Calculated properties

* ZnTiAs$_{2}$O$_{6}$ [Cm]: DFT-r2SCAN (remark: signs depend on the cell's orientation) piezoelectric coefficient d$_{11}$ -5.0 pC/N, piezoelectric coefficient d$_{12}$ 9.0 pC/N, piezoelectric coefficient d$_{13}$ 6.4 pC/N, piezoelectric coefficient d$_{15}$ -48.5 pC/N, piezoelectric coefficient d$_{24}$ -67.0 pC/N, piezoelectric coefficient d$_{26}$ 38.8 pC/N